Relaxed structures from a DFT study of a Ga vacancy near the interface of pseudomorphic Al0.5Ga0.5N on GaN(0001)

They can include metastable forms and reference structures, such as a clean host or a free molecule. Learned potentials proposed many of the starting structures, and made any amorphous part.

A periodic cell (Al80Ga239N320, charge +4, net moment 1 μB), relaxed in HSE06:
639
Lattice="12.7344 11.0283 0 -12.7344 11.0283 0 0 0 25.6158" pbc="T T T"
N 0.001 1.847 0.727
N -4.78 4.604 0.679
N -1.593 4.606 0.725
N 1.587 4.601 0.686
N 4.778 4.6 0.721
N -6.371 7.362 0.68
N -3.187 7.366 0.723
N -0.007 7.359 0.681
N 3.182 7.359 0.73
N 6.363 7.358 0.687
N -11.141 10.117 0.726
N -7.964 10.117 0.684
N -4.78 10.13 0.704
N -1.6 10.116 0.68
N 1.589 10.116 0.727
N 4.77 10.114 0.682
N 7.959 10.117 0.727
N 11.14 10.114 0.682
N -9.554 12.871 0.687
N -6.371 12.874 0.69
N -3.2 12.868 0.66
N -0.005 12.873 0.729
N 3.177 12.871 0.681
N 6.366 12.874 0.724
N 9.547 12.873 0.68
N -4.784 15.626 0.675
N -1.593 15.629 0.731
N 1.587 15.628 0.682
N 4.775 15.632 0.724
N -3.182 18.387 0.732
N -0.003 18.385 0.682
N 3.184 18.389 0.725
Ga -3.192 3.68 1.341
Ga 3.174 3.685 1.349
Ga -4.782 6.435 1.344
Ga 1.582 6.44 1.346
Ga -6.371 9.194 1.345
Ga -0.008 9.194 1.345
Ga 6.36 9.197 1.345
Ga -7.966 11.953 1.347
Ga -1.604 11.951 1.341
Ga 4.768 11.951 1.341
Ga 11.132 11.951 1.343
Ga -3.193 14.707 1.34
Ga 3.177 14.706 1.342
Ga -4.783 17.468 1.346
Ga 1.584 17.463 1.344
Ga -0.01 20.221 1.345
Ga -0.001 3.687 1.358
Ga -1.59 6.444 1.356
Ga 4.778 6.446 1.359
Ga -9.553 9.196 1.363
Ga -3.183 9.203 1.354
Ga 3.187 9.201 1.358
Ga 9.553 9.202 1.358
Ga -11.146 11.955 1.363
Ga -4.777 11.961 1.355
Ga 1.595 11.955 1.358
Ga 7.961 11.957 1.354
Ga -6.365 14.714 1.356
Ga 0.005 14.713 1.362
Ga 6.37 14.712 1.353
Ga -1.588 17.472 1.362
Ga 4.779 17.468 1.357
N -3.187 3.68 3.295
N -0.001 3.682 3.306
N 3.181 3.679 3.299
N -4.78 6.438 3.297
N -1.594 6.441 3.305
N 1.587 6.436 3.299
N 4.775 6.435 3.306
N -9.549 9.197 3.308
N -6.369 9.197 3.295
N -3.189 9.2 3.302
N -0.007 9.195 3.299
N 3.182 9.194 3.306
N 6.363 9.192 3.299
N 9.551 9.194 3.307
N 4.771 11.949 3.296
N 11.139 11.95 3.297
N -11.141 11.953 3.308
N -7.959 11.952 3.296
N -4.78 11.955 3.3
N -1.602 11.952 3.295
N 1.589 11.952 3.306
N 7.959 11.952 3.304
N -6.367 14.705 3.302
N -3.19 14.704 3.294
N -0.002 14.708 3.309
N 3.18 14.707 3.296
N 6.367 14.71 3.303
N -4.779 17.46 3.299
N -1.592 17.464 3.309
N 1.588 17.464 3.297
N 4.776 17.468 3.305
N -0.003 20.221 3.297
Ga -0.005 1.842 3.938
Ga -4.777 4.598 3.937
Ga -1.597 4.599 3.936
Ga 1.589 4.601 3.941
Ga 4.773 4.598 3.941
Ga -6.368 7.356 3.94
Ga -3.188 7.357 3.937
Ga -0.002 7.357 3.941
Ga 3.18 7.355 3.938
Ga 6.366 7.357 3.941
Ga -11.147 10.112 3.939
Ga -7.959 10.114 3.943
Ga -4.779 10.115 3.942
Ga -1.595 10.115 3.941
Ga 1.589 10.112 3.937
Ga 4.774 10.113 3.94
Ga 7.955 10.113 3.937
Ga 11.141 10.114 3.94
Ga -9.552 12.871 3.943
Ga -6.37 12.87 3.946
Ga -3.187 12.871 3.944
Ga -0.005 12.868 3.938
Ga 3.183 12.87 3.938
Ga 6.364 12.869 3.934
Ga 9.549 12.87 3.938
Ga -4.777 15.626 3.943
Ga -1.596 15.625 3.939
Ga 1.592 15.626 3.94
Ga 4.773 15.625 3.934
Ga -3.187 18.384 3.938
Ga -0.001 18.384 3.941
Ga 3.181 18.382 3.937
N -0.002 1.839 5.893
N -4.777 4.597 5.892
N -1.594 4.597 5.892
N 1.592 4.596 5.895
N 4.776 4.594 5.897
N -6.368 7.356 5.896
N -3.186 7.356 5.894
N -0.001 7.353 5.895
N 3.183 7.351 5.894
N 6.366 7.351 5.896
N -11.145 10.11 5.894
N -7.958 10.112 5.9
N -4.778 10.114 5.899
N -1.596 10.112 5.899
N 1.59 10.109 5.893
N 4.774 10.109 5.895
N 7.957 10.109 5.893
N 11.141 10.11 5.894
N -9.549 12.867 5.898
N -6.368 12.866 5.902
N -3.188 12.866 5.901
N -0.005 12.865 5.896
N 3.181 12.866 5.893
N 6.365 12.866 5.89
N 9.549 12.867 5.892
N -4.778 15.621 5.901
N -1.597 15.621 5.896
N 1.59 15.623 5.894
N 4.773 15.624 5.89
N -3.187 18.38 5.894
N -0.002 18.38 5.895
N 3.181 18.381 5.892
Ga -3.185 3.676 6.524
Ga -0.002 3.677 6.526
Ga 3.182 3.678 6.528
Ga -4.776 6.432 6.523
Ga -1.593 6.433 6.525
Ga 1.591 6.434 6.527
Ga 4.774 6.434 6.528
Ga -9.554 9.19 6.524
Ga -6.367 9.191 6.531
Ga -3.187 9.191 6.531
Ga 0 9.19 6.526
Ga 3.183 9.19 6.526
Ga 6.366 9.191 6.527
Ga 9.548 9.191 6.526
Ga -11.146 11.948 6.526
Ga -7.96 11.949 6.535
Ga -4.777 11.948 6.538
Ga -1.595 11.949 6.532
Ga 1.591 11.946 6.524
Ga 4.775 11.947 6.524
Ga 7.957 11.947 6.524
Ga 11.14 11.948 6.525
Ga -6.369 14.704 6.536
Ga -3.185 14.704 6.534
Ga -0.002 14.704 6.525
Ga 3.183 14.704 6.523
Ga 6.365 14.703 6.522
Ga -4.777 17.463 6.528
Ga -1.595 17.462 6.526
Ga 1.59 17.461 6.524
Ga 4.773 17.46 6.523
Ga -0.003 20.219 6.525
N -3.184 3.673 8.481
N 0 3.674 8.486
N 3.183 3.675 8.487
N -4.776 6.429 8.481
N -1.592 6.43 8.486
N 1.593 6.431 8.487
N 4.775 6.43 8.49
N -9.553 9.187 8.485
N -6.365 9.19 8.496
N -3.188 9.189 8.498
N 0 9.187 8.485
N 3.183 9.186 8.488
N 6.366 9.185 8.486
N 9.549 9.187 8.486
N -11.144 11.946 8.486
N -7.957 11.948 8.499
N -4.777 11.945 8.509
N -1.598 11.948 8.498
N 1.59 11.943 8.486
N 4.775 11.943 8.482
N 7.958 11.943 8.484
N 11.141 11.945 8.482
N -6.368 14.698 8.503
N -3.186 14.697 8.499
N -0.002 14.702 8.486
N 3.182 14.701 8.481
N 6.366 14.7 8.482
N -4.777 17.458 8.488
N -1.595 17.458 8.488
N 1.59 17.459 8.482
N 4.773 17.458 8.483
N -0.002 20.216 8.483
Ga -0.005 1.835 9.113
Ga -4.775 4.589 9.108
Ga -1.594 4.59 9.113
Ga 1.59 4.594 9.115
Ga 4.769 4.595 9.118
Ga -6.367 7.342 9.106
Ga -3.185 7.342 9.11
Ga 0.002 7.348 9.112
Ga 3.183 7.349 9.118
Ga 6.367 7.351 9.118
Ga -11.148 10.106 9.111
Ga -7.964 10.104 9.108
Ga -4.777 10.107 9.128
Ga -1.587 10.105 9.11
Ga 1.593 10.105 9.114
Ga 4.776 10.107 9.112
Ga 7.956 10.106 9.114
Ga 11.14 10.108 9.11
Ga -9.557 12.868 9.112
Ga -6.368 12.863 9.132
Ga -3.185 12.864 9.131
Ga 0.003 12.864 9.112
Ga 3.186 12.863 9.109
Ga 6.365 12.861 9.112
Ga 9.549 12.863 9.11
Ga -4.775 15.626 9.116
Ga -1.59 15.622 9.115
Ga 1.594 15.621 9.109
Ga 4.774 15.617 9.11
Ga -3.187 18.379 9.117
Ga 0 18.379 9.109
Ga 3.18 18.374 9.11
N -0.006 1.833 11.076
N -4.773 4.588 11.069
N -1.594 4.586 11.077
N 1.595 4.591 11.078
N 4.771 4.59 11.085
N -6.366 7.34 11.068
N -3.185 7.339 11.076
N 0.004 7.346 11.074
N 3.184 7.343 11.085
N 6.368 7.346 11.083
N -11.149 10.104 11.075
N -7.964 10.101 11.073
N -4.778 10.109 11.121
N -1.584 10.103 11.075
N 1.592 10.101 11.079
N 4.778 10.103 11.073
N 7.955 10.102 11.078
N 11.142 10.106 11.071
N -9.555 12.867 11.077
N -6.364 12.856 11.127
N -3.189 12.859 11.123
N 0.002 12.861 11.078
N 3.188 12.86 11.069
N 6.365 12.858 11.074
N 9.551 12.862 11.069
N -4.774 15.624 11.082
N -1.592 15.618 11.082
N 1.595 15.618 11.07
N 4.773 15.613 11.073
N -3.189 18.374 11.083
N 0.002 18.378 11.071
N 3.18 18.371 11.074
Ga -3.186 3.666 11.705
Ga 0.001 3.671 11.698
Ga 3.18 3.674 11.715
Ga -4.777 6.418 11.702
Ga -1.585 6.422 11.694
Ga 1.592 6.426 11.712
Ga 4.776 6.43 11.709
Ga -9.562 9.178 11.69
Ga -6.386 9.166 11.688
Ga -3.165 9.171 11.682
Ga 0.008 9.178 11.707
Ga 3.19 9.185 11.699
Ga 6.365 9.185 11.711
Ga 9.55 9.19 11.697
Ga -11.152 11.942 11.693
Ga -7.983 11.932 11.694
Ga -4.774 11.941 11.725
Ga -1.575 11.934 11.7
Ga 1.602 11.94 11.693
Ga 4.776 11.939 11.706
Ga 7.96 11.943 11.695
Ga 11.136 11.941 11.706
Ga -6.368 14.72 11.694
Ga -3.184 14.718 11.707
Ga 0.007 14.702 11.694
Ga 3.183 14.694 11.703
Ga 6.369 14.696 11.693
Ga 4.772 17.448 11.69
Ga -4.778 17.462 11.718
Ga -1.589 17.464 11.695
Ga 1.587 17.453 11.703
Ga -0.008 20.214 11.704
N -3.132 9.181 13.649
N -3.211 3.651 13.678
N 0.036 3.686 13.659
N 3.163 3.656 13.698
N -4.803 6.405 13.679
N -1.552 6.437 13.657
N 1.568 6.408 13.687
N 4.809 6.437 13.679
N -6.417 9.141 13.669
N -9.532 9.194 13.651
N -0.023 9.163 13.682
N 3.22 9.196 13.661
N 6.338 9.163 13.685
N 9.579 9.202 13.658
N -8.018 11.912 13.676
N -1.598 11.919 13.678
N 4.749 11.92 13.678
N 11.109 11.924 13.678
N -11.124 11.957 13.655
N 1.632 11.953 13.655
N 7.989 11.957 13.654
N -6.339 14.733 13.666
N -3.209 14.704 13.69
N 0.034 14.715 13.658
N 3.153 14.675 13.676
N 6.399 14.712 13.653
N -4.805 17.433 13.7
N 1.558 17.435 13.677
N -1.56 17.481 13.657
N 4.798 17.461 13.651
N -0.034 20.197 13.678
N -4.747 11.953 13.857
Al -6.378 7.312 14.244
Ga -4.775 9.987 14.197
Al -7.979 10.083 14.236
Al -1.575 10.095 14.248
Al -9.582 12.862 14.249
Ga -6.463 12.906 14.206
Al -3.101 12.906 14.211
Al 1.599 15.616 14.249
Al 0.002 18.38 14.249
Ga -0.009 1.833 14.265
Al -4.775 4.578 14.25
Ga -1.587 4.581 14.264
Al 1.59 4.59 14.26
Ga 4.777 4.598 14.298
Ga -3.17 7.317 14.261
Al 0.006 7.341 14.254
Ga 3.188 7.347 14.276
Al 6.367 7.35 14.265
Ga -11.15 10.103 14.261
Ga 1.604 10.099 14.265
Al 4.779 10.102 14.256
Ga 7.96 10.107 14.267
Al 11.138 10.105 14.252
Ga 0.032 12.864 14.261
Al 3.193 12.856 14.25
Ga 6.372 12.858 14.265
Al 9.547 12.858 14.252
Al -4.778 15.624 14.276
Ga -1.568 15.64 14.262
Ga 4.778 15.605 14.261
Ga -3.179 18.384 14.267
Ga 3.18 18.365 14.258
N -7.996 10.065 16.14
Al -4.774 11.925 16.072
N -3.183 12.86 16.148
N 0.023 1.851 16.23
N -4.806 4.568 16.153
N -1.56 4.604 16.229
N 1.57 4.568 16.165
N -6.402 7.314 16.15
N -0.026 7.326 16.157
N 3.227 7.348 16.244
N 6.337 7.322 16.168
N -3.151 7.359 16.23
N -11.115 10.121 16.229
N -4.751 10.085 16.214
N -1.622 10.086 16.156
N 1.627 10.112 16.231
N 4.747 10.081 16.157
N 7.986 10.12 16.231
N 11.108 10.086 16.154
N -9.592 12.841 16.152
N 3.158 12.838 16.151
N 9.516 12.843 16.153
N -6.363 12.854 16.228
N 0.039 12.875 16.231
N 6.397 12.876 16.228
N -4.816 15.574 16.205
N -1.552 15.642 16.233
N 1.565 15.597 16.151
N 4.805 15.626 16.224
N -3.156 18.39 16.234
N -0.029 18.361 16.151
N 3.21 18.383 16.224
N 4.845 4.568 16.301
Ga -6.394 9.155 16.75
Ga -7.99 11.912 16.742
Ga -3.19 3.661 16.79
Al 0.004 3.672 16.787
Ga 3.172 3.66 16.797
Ga -4.781 6.408 16.78
Al -1.577 6.423 16.78
Ga 1.59 6.422 16.797
Al 4.795 6.42 16.806
Al -9.564 9.171 16.775
Al -3.166 9.177 16.76
Ga 0.006 9.173 16.79
Al 3.2 9.181 16.79
Ga 6.361 9.184 16.797
Al 9.553 9.196 16.787
Al -11.155 11.941 16.781
Ga -1.574 11.93 16.767
Al 1.616 11.937 16.779
Ga 4.774 11.934 16.792
Al 7.963 11.946 16.788
Ga 11.125 11.939 16.788
Al -6.335 14.634 16.829
Ga -3.169 14.714 16.775
Al 0.021 14.704 16.779
Ga 3.18 14.686 16.787
Al 6.373 14.695 16.785
Ga 1.579 17.447 16.784
Al 4.77 17.441 16.776
Ga -4.783 17.464 16.791
Al -1.58 17.476 16.78
Ga -0.015 20.213 16.788
N 0.036 3.696 18.688
N -1.545 6.447 18.681
N 4.832 6.417 18.708
N -6.425 9.135 18.734
N -9.54 9.177 18.68
N -3.144 9.213 18.671
N 3.226 9.198 18.689
N 9.582 9.218 18.685
N -8.245 11.778 18.674
N -1.604 11.93 18.74
N -11.141 11.963 18.685
N 1.648 11.952 18.679
N 7.991 11.966 18.686
N 0.045 14.719 18.684
N 6.403 14.72 18.684
N -1.55 17.51 18.681
N 4.791 17.457 18.677
N -3.214 3.659 18.754
N 3.155 3.656 18.773
N -4.806 6.413 18.753
N 1.566 6.415 18.762
N -0.035 9.175 18.755
N 6.337 9.166 18.761
N 4.751 11.922 18.754
N 11.099 11.931 18.752
N -3.173 14.735 18.753
N 3.153 14.674 18.752
N -4.804 17.45 18.757
N 1.549 17.432 18.75
N -0.036 20.207 18.755
N -6.265 14.561 18.886
Ga -0.028 1.848 19.322
Al -4.781 4.575 19.324
Ga -1.585 4.588 19.327
Al 1.569 4.603 19.332
Al -6.402 7.271 19.319
Ga -3.15 7.29 19.325
Al 0.002 7.35 19.327
Ga 3.193 7.357 19.333
Al 6.365 7.36 19.34
Al -8.001 10.021 19.325
Ga -11.152 10.11 19.32
Al -1.579 10.106 19.332
Ga 1.613 10.102 19.328
Al 4.775 10.106 19.329
Ga 7.964 10.121 19.329
Al 11.132 10.116 19.324
Al -9.642 12.887 19.33
Ga 0.094 12.876 19.326
Al 3.199 12.856 19.326
Ga 6.378 12.866 19.327
Al 9.535 12.863 19.324
Al 1.606 15.617 19.324
Ga 4.783 15.601 19.325
Ga -1.503 15.703 19.331
Ga 3.174 18.349 19.319
Ga -3.162 18.419 19.33
Al 0.005 18.396 19.325
Ga 4.726 4.612 19.393
Ga -4.782 9.723 19.409
Al -2.826 13.087 19.436
Al -4.673 15.703 19.378
N -5.902 13.373 19.532
N -6.024 13.269 20.786
N -4.813 4.584 21.215
N 1.551 4.582 21.224
N -6.406 7.343 21.208
N -0.04 7.339 21.217
N 6.333 7.347 21.23
N -8.007 10.062 21.209
N -4.76 10.149 21.243
N -1.627 10.1 21.215
N 4.738 10.097 21.221
N 11.111 10.105 21.218
N 3.152 12.85 21.216
N -9.625 12.869 21.217
N -3.162 12.879 21.207
N 9.507 12.857 21.217
N 1.562 15.602 21.215
N -4.753 15.69 21.238
N -0.026 18.37 21.217
N 0.005 1.873 21.283
N -1.569 4.625 21.286
N 4.771 4.659 21.317
N -3.16 7.386 21.277
N 3.204 7.387 21.29
N -11.111 10.137 21.288
N 1.619 10.135 21.286
N 7.99 10.137 21.29
N 0.042 12.891 21.28
N 6.396 12.89 21.287
N 4.808 15.642 21.285
N -1.541 15.659 21.285
N -3.133 18.428 21.287
N 3.21 18.38 21.28
Al -4.681 11.959 21.777
Ga -3.199 3.675 21.865
Al -0.01 3.694 21.869
Ga 3.145 3.704 21.9
Ga -4.786 6.42 21.867
Al -1.585 6.44 21.867
Ga 1.576 6.441 21.87
Al 4.765 6.497 21.885
Al -9.598 9.137 21.869
Ga -6.404 9.161 21.898
Al -3.142 9.188 21.879
Ga 0.005 9.183 21.868
Al 3.188 9.21 21.869
Ga 6.356 9.211 21.87
Al 9.56 9.222 21.869
Ga -1.54 11.927 21.895
Ga 4.77 11.948 21.866
Al -11.218 11.953 21.871
Al 1.616 11.953 21.87
Al 7.959 11.96 21.866
Ga 11.11 11.953 21.867
Al 0.025 14.716 21.873
Ga 3.18 14.697 21.866
Al 6.373 14.707 21.864
Ga -3.161 14.768 21.907
Al -6.35 14.923 21.853
Ga 1.574 17.445 21.868
Ga -4.762 17.545 21.891
Al -1.574 17.493 21.874
Al 4.775 17.451 21.867
Ga -0.025 20.219 21.867
Ga -8.318 11.757 21.96
N -4.767 11.999 23.65
N -9.516 9.218 23.75
N -3.16 9.231 23.749
N -6.331 14.733 23.707
N -3.22 3.666 23.817
N 0.031 3.708 23.758
N 3.144 3.667 23.832
N -4.812 6.425 23.814
N 1.553 6.425 23.82
N -1.564 6.468 23.755
N 4.809 6.468 23.767
N -6.403 9.182 23.817
N -0.041 9.181 23.816
N 3.215 9.22 23.759
N 6.332 9.182 23.822
N 9.586 9.221 23.759
N -8.003 11.934 23.8
N -1.632 11.937 23.82
N 4.739 11.936 23.819
N 11.106 11.937 23.819
N -11.11 11.977 23.752
N 1.622 11.976 23.757
N 7.992 11.976 23.757
N -3.214 14.7 23.825
N 0.034 14.731 23.758
N 3.149 14.691 23.818
N 6.401 14.733 23.755
N 1.557 17.447 23.818
N -4.809 17.46 23.829
N -1.556 17.491 23.759
N 4.811 17.491 23.754
N -0.034 20.207 23.818
Ga -0.011 1.856 24.402
Al -4.782 4.596 24.402
Ga -1.595 4.608 24.397
Al 1.572 4.611 24.414
Ga 4.771 4.621 24.401
Al -6.372 7.343 24.411
Ga -3.183 7.36 24.4
Al -0.01 7.36 24.406
Ga 3.18 7.372 24.405
Al 6.361 7.371 24.416
Ga -11.147 10.118 24.402
Al -7.969 10.086 24.429
Ga -4.775 10.132 24.384
Al -1.594 10.113 24.412
Ga 1.596 10.121 24.4
Al 4.769 10.118 24.406
Ga 7.963 10.125 24.398
Al 11.135 10.118 24.407
Al -9.589 12.892 24.431
Ga -6.361 12.895 24.372
Al -3.19 12.879 24.389
Ga 0.014 12.881 24.408
Al 3.181 12.871 24.405
Ga 6.371 12.876 24.395
Al 9.541 12.873 24.404
Al -4.774 15.645 24.407
Ga -1.57 15.644 24.411
Al 1.592 15.626 24.407
Ga 4.782 15.627 24.396
Ga -3.171 18.403 24.409
Al -0.002 18.387 24.408
Ga 3.187 18.378 24.402
